DFT results

intermetallic Fe2RuPb(110) (space group Fm-3m), 8.7 Å thick
functional: DFT (PBEsol)
density of states within about 0.2 eV of the Fermi energy: 1.130 states/eV per atom
spin polarization ratio near the Fermi energy: -18.50 %
maximum site-projected spin moment: 2.594 μ_B